DFT results

- a shorted capacitor of polar (Pca21) Hf0.5Zr0.5O2 (001) between Ta-ended TaN(111) electrodes, 8 cation planes thick, ordered alloy, rock-salt TaN strained to fit the film, abrupt single-domain model, polarization counted from cubic fluorite, with 1 O removed for each outermost cation at its top interface, polarized toward the top interface: r²SCAN+rVV10 (remark: not checked against measurements; an electrode reconstructed; an electrode reconstructed in the reference capacitor; includes any change in the interface's reconstruction) energy change from the stoichiometric interface (relative to O2 at 0 K, uncorrected) 5.24 eV per O removed
- a shorted capacitor of polar (Pca21) Hf0.5Zr0.5O2 (001) between O-ended RuO2(100) electrodes, 8 cation planes thick, ordered alloy, rutile RuO2 strained to fit the film, abrupt single-domain model, polarization counted from cubic fluorite, with 1/2 O removed for each outermost cation at its top interface, polarized away from the top interface: LDA on r²SCAN+rVV10 geometries (remark: not checked against measurements; an energy is sensitive to spin; the reference film became distorted at an interface; includes any change in the interface's reconstruction) energy change from the stoichiometric interface (relative to O2 at 0 K, uncorrected) 2.77 eV per O removed